[PBE0-D3(BJ) on r2SCAN+rVV10 geometries] MgSiO3 in non-crystalline form, reaction Mg-O + HCl → Mg-Cl + H-O of one molecule with one Mg-O bond, at one 1.92 Å bond picked as typical, with the attacked Mg bonded to 6 O, and the leaving O to 1 Si and 2 Mg at angles of 127° and 128° to the bond (remark: a learned potential made the glass; the molecule falls apart with no barrier): calculated band gap Eg of the simulation cell (Γ point, product) = 6.45 eV
[G0W0@ωB97X-D3(BJ)//ωB97X-D3(BJ)] gaseous ReO2F, name: fluorodioxorhenium (remark: not checked against measurements): vertical ionization energy from occupied level 1 (counted from the HOMO, degenerate levels as one) = 10.0 eV, vertical ionization energy from occupied level 2 (counted from the HOMO, degenerate levels as one) = 12.9 eV, vertical ionization energy from occupied level 3 (counted from the HOMO, degenerate levels as one) = 13.8 eV, vertical ionization energy from occupied level 4 (counted from the HOMO, degenerate levels as one) = 13.9 eV, vertical ionization energy from occupied level 5 (counted from the HOMO, degenerate levels as one) = 15.0 eV, vertical ionization energy from occupied level 6 (counted from the HOMO, degenerate levels as one) = 15.1 eV
[DFT-PBEsol] Nb_4 cluster adsorbed on Al(111), unreacted with the surface (remark: the same calculation in r2SCAN+rVV10 missed its lab check; rests on an intact structure that is metastable against reacting with the surface): E_upright/heaped − E_flat = 0.93 eV
[HSE06-D3//r2SCAN+rVV10] PH3 adsorbed on α-Al2O3(0001) fluorinated to 5.1 terminal (μ1) F and 5.1 bridging F per nm², coverage 0.73 per nm², intact (remark: not checked against measurements): adsorption energy, defined as E(adsorbate/surface) − E(surface) − E(free adsorbate) = -0.78 eV
[DD-r2SCAN] ZnSe, lead atom occupying a zinc lattice site (Pb_Zn), in its lowest form at each charge (remark: not checked against measurements): defect relaxation volume for q = 0 = 26.4 Å3, formation energy sensitivity to equibiaxial tensile strain in the (001) plane for the defect with charge 0, ∂E_form/∂ε = -91 meV/%, strain derivative of the defect formation energy under uniaxial tension along [110], charge state 0 = -46 meV/%
[r2SCAN+rVV10] TiN/o-Hf0.5Zr0.5O2/TiN stack in short circuit ((001)-oriented Pca2_1 film, N-terminated (111) electrodes), 8 cation planes thick, ordered alloy, rock-salt TiN strained to fit the film, abrupt single-domain model, polarization counted from cubic fluorite, with 1 O removed for each outermost cation at its top interface, polarized away from the top interface, planes counted from the interface that the polarization points away from (remark: not checked against measurements): cation ⟨q_Bader⟩ in cation layer 7 = 2.67 e, cation ⟨q_Bader⟩ in cation layer 8 = 2.59 e
[transition-state theory on r2SCAN+rVV10] GeSe in non-crystalline form, reaction Ge-Ge + H2 → Ge-H + H-Ge of one molecule with one Ge-Ge bond, at one 2.72 Å bond picked as typical, with the attacked Ge bonded to 2 Se and 1 Ge, and the leaving Ge to 2 Se and 2 Ge at angles of 114°, 115° and 127° to the bond (remark: not checked against measurements; a learned potential made the glass; no tunnelling or back reaction): log10 of the pre-exponential factor in s⁻¹ at 25 °C, including the zero-point contribution = 13.0, log10(k/s⁻¹) at 400 °C, with the molecule already next to the bond = 3.5, log10 per-bond rate (s⁻¹, equilibrated with 1 bar of gas, 400 °C) = -2.2, log10 of the pre-exponential factor in s⁻¹ at 400 °C, including the zero-point contribution = 12.1, log10(k/s⁻¹) at 900 °C, with the molecule already next to the bond = 6.8, log10 per-bond rate (s⁻¹, equilibrated with 1 bar of gas, 900 °C) = 1.4
[rev-vdW-DF2] SiN(CH3)2 adsorbate on RuSi(110) in the CsCl structure, terminated by both Ru and Si, carrying 14.4 preadsorbed Si per nm², 0.97 nm² cell (remark: this method missed its lab check on clean surfaces; the surface itself rearranges): formation energy with CH4(g), NH3(g), SiH4(g) and H2(g) as reference species = 1.11 eV, adsorption energy relative to that on the clean surface (positive = destabilized) = 0.77 eV
[harmonic transition-state theory on optB88-vdW//rev-vdW-DF2] dissociation of adsorbed Ru(1,3-cyclohexadiene)(CO)3 into Ru(cyclo[CH2CHCHCHCHCH])(CO)3* and H* over Ru(10-15) at a precoverage of 5.9 CO per nm², 1.69 nm² cell, chd: 1,3-cyclohexadiene (remark: the same calculation in rev-vdW-DF2 missed its lab check on clean surfaces' barriers; an adsorbate's ring lies on the surface, and has nearly left its metal; an adsorbed state may be short-lived; the barrier may be far too high, as the path may not begin at the reactant's lowest pose): lg(k_rev/s⁻¹) at 300 °C, site-normalised, unit coverages = -9.3
[r2SCAN+rVV10] clean Ge(001)-(2×1) surface, band of the antisymmetric C-H stretch of CH3 bonded to Si (2 modes per cell) at the reacting site after the step SiH3CH3(g) → SiH2CH3* + H* (at the two atoms of one dimer (bare Ge and bare Ge)), 2.6 nm² cell (remark: the product may have lower forms): ω_harm (lowest mode of the band) = 3092 cm⁻¹, harmonic wavenumber of the highest mode in the band = 3101 cm⁻¹
[PBEsol on HSE06 geometries] baddeleyite (ZrO2), nitrogen atom occupying an oxygen lattice site complexed with a scandium atom occupying a zirconium lattice site (N_O–Sc_Zr), charge +1, spin 1/2, on the O site with 3 Zr at a mean 2.09 Å, about C1 symmetry, nucleus: Zr with 7 O at 2.04 to 2.29 Å, 3.11 Å from the atom with the most spin: CQ(⁹¹Zr) = -35.8 MHz, local spin population from Voronoi analysis = 0.015 electrons
[harmonic transition-state theory on r2SCAN+rVV10//rev-vdW-DF2] chlorine loss from adsorbed SiCl3OH (SiCl3OH* → SiCl2OH* + Cl*) on the Mo/Si-terminated (110) slab of tetragonal MoSi2 (remark: the same calculation in rev-vdW-DF2 missed its lab check on barriers): base-10 logarithm of the forward reaction rate constant in s⁻¹ at 200 °C = 12.4, base-10 logarithm of the forward reaction rate constant in s⁻¹ at 300 °C = 12.4, base-10 logarithm of the forward reaction rate constant in s⁻¹ at 400 °C = 12.4, lg(k_rev/s⁻¹) at 300 °C, site-normalised, unit coverages = 8.6, log10 of the reactive sticking coefficient at 300 °C = 0.0
[rev-vdW-DF2] Al(CH3)3Cl(ads) on Rh(100) (remark: this method missed its lab check): formation energy referenced to solid Al and gas-phase CH4, HCl and H2 = -0.42 eV
[r2SCAN+rVV10] α-cristobalite SiO2(101) surface with 4.9 single silanol groups per nm², band of the N-H stretch of hydrogen-bonded NH2 bonded to Mo (one mode per cell) at the reacting site after the step O-MoOCl3* + NH3 → O-MoOCl2(NH2)* + HCl (earlier: MoOCl4 binds at O-H and loses Cl as HCl), 1.6 nm² cell (remark: not checked against measurements; the product may have lower forms): out-of-plane IR intensity per cell = 75 km/mol
[HSE06-D3(BJ)//r2SCAN+rVV10] amorphous Ta2O5 with a surface OH density of 4.7 nm⁻², etch step HF(g) → F (on 1 Ta) + H (on 1 OH) (HF splitting its H-F bond, starting over Ta and O), 1.27 nm² cell (remark: one patch of a glass that a learned potential made; the surface is metastable, as it has a lower form): calculated HOMO–LUMO gap of the thin slab before the step, including surface states = 4.80 eV, E_HOMO − E_vac of the slab before reaction = -7.42 eV, slab LUMO energy vs. vacuum before the reaction step = -2.62 eV, calculated electronic band gap of the thin slab in the transition structure, with surface states included = 4.80 eV, calculated thin-slab energy gap with the products still on the surface, taking surface states into account = 4.80 eV
[rev-vdW-DF2//r2SCAN+rVV10] ZnF2 (110), ligand transfer F* + AlCl(CH3)2 → CH3* + AlFCl(CH3), which hands CH3 to a top Zn atom (originally bonded to 5 F), 1.65 nm² cell (remark: not checked against measurements): energy of the lowest-energy bound state located relative to the separated reactants = -2.34 eV, ΔE from the most strongly bound state found to the isolated products = 2.47 eV
[r2SCAN+rVV10] amorphous InGaZnO4 with a surface OH density of 6.9 nm⁻², reaction O-H* + SiMe3(NHSiMe3) → O-SiMe3* + SiMe3(NH2) (first ligand exchange), 1.16 nm² cell (remark: one patch of a glass that a learned potential made): E_HOMO (slab, vs. vacuum, after reaction, any gas product removed) = -5.76 eV, position of the reacted slab's lowest empty electronic state relative to E_vac after release of any product gas = -3.91 eV, reaction-induced change in the cell's outward surface dipole, with any gaseous byproduct removed, relative to the surface before the step = 0.06 e Å
[r2SCAN ΔSCF] non-crystalline Ga-Zn oxide of metal composition Ga:Zn = 2:1, random atom, defect-free (remark: not checked against measurements; a learned potential made the glass): Ga 2p XPS binding-energy shift from the element's mean in the defect-free film (16-site average) = -0.05 eV, Ga 2p core-level binding energy shift relative to the Ga average in the defect-free film (minimum over 16 sites) = -0.49 eV, maximum ΔEB(Ga 2p) over 16 sites, referenced to the mean for Ga in the defect-free film = 0.30 eV, 1σ of the Ga 2p CLS (N = 16 sites) = 0.22 eV, O 1s XPS binding-energy shift from the element's mean in the defect-free film (64-site average) = 0.04 eV, O 1s core-level binding energy shift relative to the O average in the defect-free film (minimum over 64 sites) = -1.05 eV
[r2SCAN+rVV10] W(CO)6 on aminated m-HfO2(001) (3.8 bridging NH2 and 3.8 bridging OH per nm²), coverage 0.95 per nm², intact (remark: the surface is metastable, as it has a lower form; at best metastable, as a reacted form is lower in r2SCAN+rVV10): d_min(O_ads-Hf_surf) = 3.04 Å
[LAK on r2SCAN geometries] amorphous Ga-Zn oxide (Ga:Zn = 5:1), O atom (bonded to 2 Ga and 1 Zn; 2.89 Å from the defect) at an O vacancy (charge +2; the missing O was bonded to 3 Ga; nearest metals Ga at 2.0 Å, Ga at 2.1 Å, Ga at 2.7 Å, Ga at 2.9 Å and Ga at 3.3 Å) (remark: such values missed their lab check; a learned potential made the glass; includes a lasting rearrangement of the glass): ¹⁷O NMR quadrupolar coupling parameter C_Q = 5.67 MHz
[binary-encounter-Bethe (BEB) theory on G0W0 levels//ωB97X-D3(BJ)] gaseous ZnCl(dmae), name: chloro(2-dimethylaminoethoxo)zinc (remark: not checked against measurements): σ_ion (total, electron impact, 70 eV) = 20.4 Å², σ_ion (total, electron impact, 100 eV) = 20.4 Å², σ_ion (total, electron impact, 200 eV) = 17.1 Å², σ_ion (total, electron impact, 500 eV) = 10.6 Å², σ_ion (total, electron impact, 1000 eV) = 6.65 Å²
[ωB97X-D3(BJ)] an intermediate of the gas-phase ligand exchange PtH2(MeCp)(CH3) + AlH3 → PtH3(MeCp) + AlH2(CH3), singlet, with both the old and the new bonds: Pt-C bond length (bond that breaks during the reaction) = 2.34 Å, platinum-carbon bond order from Mayer analysis for the bond that the reaction breaks = 0.35, Al-H bond length (bond that breaks during the reaction) = 1.87 Å, aluminum-hydrogen bond order from Mayer analysis for the bond that the reaction breaks = 0.30, Pt–H distance (bond formed in the reaction) = 1.63 Å, MBO of the Pt–H bond that forms in the reaction = 0.56
[DFT-HSE06] V_O–2H complex near the a-SiO2/β-Ga2O3(-201) interface, 1.0 Å into the β-Ga2O3 from interface 1 (remark: one site in one model; a metastable level; the passivant doesn't stay bonded at the defect; includes a wider rearrangement of the stack; this method missed its lab check): thermodynamic transition level ε(+4/+3) relative to the β-Ga2O3 VBM = 3.42 eV
[DFT-PBEsol] Ca-doped wurtzite ZnS with Ca on 33.3% of cation sites, stress-free, one quasi-random Zn32Ca16S48 cell, lowest unconstrained path found for polarization reversal in 48 formula units (remark: not checked against measurements): polarisation switching barrier = 29.9 meV per formula unit
[r2SCAN on r2SCAN+rVV10 geometries] Si(100)-(2×1) with two Cl atoms per dimer, one at each end, surface Si atom (bonded to 3 Si, and to C of the adsorbate; 1.9 Å below the adsorbate-free surface's top heavy atom) beside reacted C2H2 (turned into C2H2Cl (with Cl from the slab, on Si)), coverage 0.85 per nm² (remark: other products may be lower): Bader charge on Si in the ground state = 0.94 e, Bader charge of Si with the core hole (hole charge included) = -0.53 e
[r2SCAN+rVV10] 5-layer stack of H-MoTe2 in AbA CaC BcB CaC AbA stacking, sites lettered from the bottom, anions in capitals (remark: not checked against measurements): avg. ESP at layer 2 atoms minus avg. ESP at layer 1 atoms (bottom-up numbering) = 57.3 mV, sheet density of electrons donated by layer 1 to layer 2 above = -1.64 ×10¹² cm⁻², avg. ESP at layer 3 atoms minus avg. ESP at layer 2 atoms (bottom-up numbering) = 51.3 mV, sheet density of electrons donated by layer 2 to layer 3 above = -1.60 ×10¹² cm⁻², avg. ESP at layer 4 atoms minus avg. ESP at layer 3 atoms (bottom-up numbering) = -51.3 mV, sheet density of electrons donated by layer 3 to layer 4 above = 1.60 ×10¹² cm⁻²
[optB88-vdW//rev-vdW-DF2] Si3H8* on Si-terminated TaSi2(10-12) precovered by CH3* at 7.9 nm⁻², 1.53 nm² cell (remark: the same calculation in rev-vdW-DF2 missed its lab check on clean surfaces; the surface itself rearranges; the layer rearranges into a lower form than its reference; an adsorbed state may be short-lived; it may split as it lands; the layer has a lower arrangement that the search missed; the clean surface was searched harder than the layer; it binds differently on the clean surface): adsorption energy relative to that on the clean surface (positive = destabilized) = 0.46 eV
[r2SCAN+rVV10] isolated nickel adatom on the (110) surface of copper subjected to 1.5% tensile biaxial strain (remark: not checked against measurements; the adatom is metastable, as it's lower once it enters or rearranges the surface): Ed (hopping, easiest direction) = 0.308 eV, second-lowest directional hopping barrier for surface diffusion = 1.453 eV, Ea (exchange mechanism, adatom with surface atom) = 0.373 eV
[r2SCAN with semicore states] amorphous In-Ga-Zn oxide (In:Ga:Zn = 10:1:1), O atom (bonded to 3 In at 2.14 to 2.21 Å), defect-free, quenched sample 7 (remark: such values missed their lab check; a learned potential made the glass): ¹⁷O NMR quadrupolar coupling parameter C_Q = 2.37 MHz
[DD-r2SCAN] tetragonal SrTiO3 (space group I4/mcm), vacancy of Ti, net spin 1 μB at charge -3 and 0 μB at charge -4 (remark: one charge is never the lowest (negative U); depends on the cell's size; may include a distortion of the host itself; such values missed their lab check): vertical emission energy for radiative electron capture at charge state -3 = 1.20 eV, vertical hole photoionization energy of the defect in charge state -3 = 2.55 eV
[harmonic transition-state theory on r2SCAN+rVV10//rev-vdW-DF2] the reaction CH3CH2CH2* → CH3CHCH2* + H* on Ir(100) (remark: the same calculation in rev-vdW-DF2 missed its lab check on barriers): base-10 logarithm of the forward reaction rate constant in s⁻¹ at 200 °C = 11.6, base-10 logarithm of the forward reaction rate constant in s⁻¹ at 300 °C = 11.8, base-10 logarithm of the forward reaction rate constant in s⁻¹ at 400 °C = 11.9, lg(k_rev/s⁻¹) at 300 °C, site-normalised, unit coverages = 4.6
[DD-RSH-CAM] Zn2SnO4 (space group P4_122, no. 91), boron at an interstitial site (B_i) (remark: this charge state isn't settled): shortest B–O separation, defect charge +3 = 1.38 Å